Calculations on the [Au(OH)3(H2O)] species in an aqueous medium (square planar, spin multiplicity 1) with B3LYP-D4/C-PCM with no outer waters yield a shortest distance from Au to a coordinated hydroxide oxygen of 1.955 angstrom, a longest Au–OH bond length of 1.994 angstrom and an Au–OH2 bond length of 2.088 angstrom.